{"formula": "monoclinic HfO2", "sg": "P2_1/c, monoclinic", "case": "Hf_i, charge +2", "xc": "DFT-r2SCAN", "remark": "such values missed their lab check, which had only other elements; the frozen core may make Hf's shifts 10 to 20% too large", "initial-state Hf 4f binding-energy shift from the perfect crystal (one atom 3.2 Å from the defect's centre, the higher in value of 2 sorts there) [eV]": 0.46, "initial-state Hf 4f binding-energy shift from the perfect crystal (one atom 4.2 Å from the defect's centre) [eV]": 0.53}
{"formula": "HfZrO4", "sg": "Pc", "case": "Sc on Hf's site, polar orthorhombic phase, Hf and Zr in alternate (001) planes, charge -1", "xc": "DFT-r2SCAN", "remark": "such values missed their lab check, which had only other elements; the frozen core may make Hf's shifts 10 to 20% too large", "initial-state Hf 4f binding-energy shift from the perfect crystal (mean over 2 atoms 3.5 Å from the defect's centre) [eV]": -0.19}